PBEsol on HSE06 geometries gives Se on As's site next to a vacancy of Ga in zinc-blende GaAs (F-43m) (charge 0, spin 1, about Cs symmetry, nucleus: As with 3 Ga at 2.44 to 2.46 Å, with the most spin, mean of 2 alike) (remark: the ground state is unsure) an arsenic-75 quadrupolar coupling constant CQ of 22.9 MHz and a Voronoi atomic spin population ρ of 0.303 electrons.